MoO2S2W (No. 187), Al_Mo center, -1% biaxial strain in the (0001) plane (indexed on the ordered cell), 1 in 4 / DFT (PBEsol) (remark: doubtful) / DOS near EF (about ±0.4 eV): 0.276 states/eV per atom
La5Sb3 (No. 193) / DFT (PBE) / DOS near EF (about ±0.4 eV): 1.040 states/eV per atom
TaMoSe4 (P-6m2), V substituting for Mo, under -0.75% of biaxial strain in the (0001) plane, 1 in 4 / rev-vdW-DF2 (remark: doubtful) / DOS near EF (about ±0.4 eV): 0.518 states/eV per atom
NbReSi (P-62m), Hf substituting for Nb, 11.1% Hf / DFT (PBEsol) / DOS near EF (about ±0.4 eV): 0.521 states/eV per atom
rhombohedral Sb, Pb_Sb center, 6.25% Pb doping, -1% biaxial strain in the (0001) plane / DFT (PBE) / DOS near EF (about ±0.4 eV): 0.264 states/eV per atom
InBAs2 (P3m1), neutral As vacancy (3-fold site), 36-atom cell / DFT (PBEsol) / DOS near EF (about ±0.4 eV): 0.203 states/eV per atom
Ca3Cu2O6Zn (No. 10), neutral H_i center, 24-atom simulation cell / DFT (PBE) (remark: doubtful) / DOS near EF (about ±0.4 eV): 0.161 states/eV per atom
W3GaN (Pm-3m) / DFT (PBE) / DOS near EF (about ±0.4 eV): 0.464 states/eV per atom
TiP-type AsZr, P_As center (site 1 of 2), doped with 25% phosphorus / DFT (r2SCAN) / DOS near EF (about ±0.4 eV): 0.316 states/eV per atom
C4Mo3W (No. 44) / DFT (PBEsol) / DOS near EF (about ±0.4 eV): 0.204 states/eV per atom
Rh3Pb2Se2 (R-3m), neutral Rh-on-Pb antisite (6-fold site), 28-atom cell / DFT (PBEsol) / DOS near EF (about ±0.4 eV): 0.509 states/eV per atom
GaInNSb (No. 160) / DFT (PBE) / DOS near EF (about ±0.4 eV): 0.231 states/eV per atom
LiAlPI (R3m) / DFT (LDA) / DOS near EF (about ±0.4 eV): 0.213 states/eV per atom
Ge2LaTi (No. 63), neutral V_Ge center (5-fold site), 32-atom simulation cell / DFT (PBEsol) / DOS near EF (about ±0.4 eV): 0.771 states/eV per atom
Ge2SiSn3 (No. 156) / DFT (PBEsol) / DOS near EF (about ±0.4 eV): 0.148 states/eV per atom
HfN3Ti2 (No. 10) / DFT (PBE) / DOS near EF (about ±0.4 eV): 0.411 states/eV per atom
Sr3Ca (P63/mmc) / DFT (r2SCAN) (remark: doubtful) / DOS near EF (about ±0.4 eV): 1.298 states/eV per atom
ZrTiN2 (R-3m), Sn substituting for Ti, 1 in 7 / PW91 / DOS near EF (about ±0.4 eV): 0.375 states/eV per atom
LuCu5 (F-43m), neutral Cu vacancy (6-fold site), 24-atom cell / r2SCAN+SOC / DOS near EF (about ±0.4 eV): 0.456 states/eV per atom
MoN2Zr (No. 187), neutral C_i center, 32-atom simulation cell / DFT (PBE) / DOS near EF (about ±0.4 eV): 0.429 states/eV per atom
Mg2Sr Laves phase, Zr_Sr center, doped with 8.33% zirconium / DFT (LDA) / DOS near EF (about ±0.4 eV): 0.774 states/eV per atom
HfN2W (No. 187), O_N center, doped with 12.5% oxygen / DFT (PBE) / DOS near EF (about ±0.4 eV): 0.301 states/eV per atom
PdPt3Si4 (No. 6) / DFT (PBE) / DOS near EF (about ±0.4 eV): 0.256 states/eV per atom
MgNiH2 (P4/mmm), Zn substituting for Ni, under +1% of biaxial strain in the (001) plane (on the ordered crystal's own axes), 25% Zn / LAK / DOS near EF (about ±0.4 eV): 0.173 states/eV per atom